DFT results

[rVV10] CTe2 (Pbcn), at 1.5 GPa: volume = 30.0 Å³/atom
[HSE06+D3] CH4Sb2Te (P2_12_12), at 0.5 GPa: volume = 25.2 Å³/atom